Computed values

Rb2VF2Cl4 (space group C2/m), (110) surface, 16.8 Å film / DFT (r2SCAN) / largest spin moment on one atom 0.800 μB
MoI3 (space group Pmmn) / r2SCAN+rVV10 / largest spin moment on one atom 2.191 μB